First-principles data

- Ba2Pd6Si (space group R-3m, no. 166), (10-11)-oriented surface: RPBE RPBE adsorption energy of O 0.29 eV, CO adsorption energy (RPBE) -1.50 eV, ΔE(*O) − ΔE(*CO) (GGA-RPBE) 1.79 eV
- TlCu2Se2 (space group I4/mmm), (001) surface: RPBE (remark: relaxed again to a volume 9% larger than its try's) RPBE adsorption energy of O 2.15 eV, OOH adsorption energy (RPBE) 4.45 eV, ΔE(*O) − ΔE(*OOH) (GGA-RPBE) -2.30 eV
- AgHgAl (space group P-3m1, no. 164), (0001)-oriented surface, slab: large: RPBE (remark: relaxed again to a volume 9% larger than its try's) RPBE adsorption energy of O 2.86 eV
- FeCo7 (space group Fm-3m, no. 225), (111)-oriented surface, slab: large: RPBE RPBE adsorption energy of O -0.13 eV
- Pd5PbAs (space group P4/mmm, no. 123), (112)-oriented surface: RPBE RPBE adsorption energy of O 1.68 eV, OH adsorption energy (RPBE) 0.53 eV, ΔE(*O) − ΔE(*OH) (GGA-RPBE) 1.14 eV
- Fe4Ni15Ge (space group Cm), (001) surface: RPBE RPBE adsorption energy of O 0.33 eV, CO adsorption energy (RPBE) -1.07 eV, ΔE(*O) − ΔE(*CO) (GGA-RPBE) 1.40 eV
- Eu2Pd6Si (space group R-3m, no. 166), (0001)-oriented surface: RPBE RPBE adsorption energy of O 1.00 eV, CO adsorption energy (RPBE) -0.80 eV, ΔE(*O) − ΔE(*CO) (GGA-RPBE) 1.80 eV
- Ti4Au2SiN2 (space group P63/mmc), (0001) surface, slab: large: RPBE RPBE adsorption energy of O 2.34 eV
- Pt8Ag14F (space group P2/m, no. 10), (001)-oriented surface: RPBE RPBE adsorption energy of O 2.60 eV, OOH adsorption energy (RPBE) 4.22 eV, ΔE(*O) − ΔE(*OOH) (GGA-RPBE) -1.62 eV
- Ni2Zn3Ge (space group Fd-3m), (100) surface: RPBE (remark: relaxed again to a volume 9% larger than its try's) RPBE adsorption energy of O 0.21 eV, CO adsorption energy (RPBE) -1.09 eV, ΔE(*O) − ΔE(*CO) (GGA-RPBE) 1.31 eV
- Fe2Pt3Al (space group P-3m1, no. 164), (0001)-oriented surface, slab: large: RPBE RPBE adsorption energy of O 1.09 eV
- Pd6CuSn2 (space group P4_2/mnm, no. 136), (301)-oriented surface: RPBE RPBE adsorption energy of O 1.34 eV, CO adsorption energy (RPBE) -1.17 eV, ΔE(*O) − ΔE(*CO) (GGA-RPBE) 2.52 eV